First-principles data

Task: estimate the r2SCAN result for the (0001) surface of rhombohedral Bi (space group R-3m) (15.5 Å film).
Answer: ⟨d_NN⟩ 3.074 Å, film thickness t from the outermost nuclear positions 14.11 Å and minimum nearest-neighbour distance 3.072 Å

Q: What does PBE give for the (100) surface of Pt3Au2Cu (space group C2/m) (12.9 Å film)?
A: The WF is 5.26 eV.

Q: What does r2SCAN give for a neutral Cu interstitial in CaCN2 (space group R-3m) (supercell of 32 atoms)?
A: The maximum host-atom displacement is 0.151 Å.

Task: estimate the PBE result for the (10-10) surface of CdMgO2 (space group R-3m) (3.6 Å film).
Answer: VBM depth below vacuum 4.81 eV